Calculated properties

ordered Hf0.5Ti0.5NiGe2 (#99), vanadium dopant on a Hf site, 1 in every 4 substituted by DFT-r2SCAN => energy of substitution 1.52 eV
(010)-oriented PdCaGe surface (#14), 5.7 Å thick film by DFT-PBEsol => specific surface energy 1.15 J m-2
(110)-oriented Au4RhSc5 surface (#123), 9.4 Å thick film by DFT (LDA) => work function 3.42 eV
V3Co7 (C2/m), (100) surface, 6.2 Å film by PBEsol+DMFT => theoretical electronic band gap 0.00 eV
ZnIrMg6 (#139), Pt dopant on an Ir site, 20% Pt-doped by SCAN => N(E) within ~0.4 eV of E_F 0.307 states/eV per atom
(001)-oriented Al2Cr surface (#141), 11.5 Å thick film by DFT-HSE06 => theoretical electronic band gap 0.00 eV
(010)-oriented BiSc2SbO8 surface (#65), 10.4 Å thick film by HISS => ionization potential 9.19 eV
Co3IrRu2 (#38), Ag dopant on a Ru site (site 1 of 2), 1 in every 12 substituted by DFT-PBEsol => energy of substitution 1.57 eV
CoRh9Ir2 (#123) by DFT-r2SCAN (remark: not the ground state) => N(E) within ~0.4 eV of E_F 1.152 states/eV per atom, near-E_F spin polarization 1.72 %, maximum local spin moment 2.189 μB
A15 SnTa3, Be dopant on a Sn site, 6.25% Be-doped by DFT-PBEsol (remark: doubtful: the k-mesh, or the interpolation on it, may be too coarse) => N(E) within ~0.4 eV of E_F 0.987 states/eV per atom
Mn3Al4 (I4/mmm), neutral Mn vacancy (8-fold site), 35-atom cell, Al-rich by SOGGA (remark: doubtful: it includes the strain energy of another functional's geometry) => formation energy E_f 0.47 eV
Cd2MgS2Te (#156) by HISS+SOC => theoretical minimum direct band gap 0.986 eV, hole effective mass m_h* harmonically averaged over directions 0.294 mₑ
tetragonal Ru2Ge3 by DFT-r2SCAN => hole effective mass m_h* harmonically averaged over directions 0.270 mₑ
PtZrSi2 (#63) by DFT-PBEsol => mean atomic volume 16.2 Å3/atom
BiSn5Y8 (#82) by HISS => N(E) within ~0.4 eV of E_F 0.603 states/eV per atom
silver metaantimonate (#12), neutral H interstitial, vs. pure elements, 30 atoms/cell by DFT-PBEsol => formation energy E_f -0.20 eV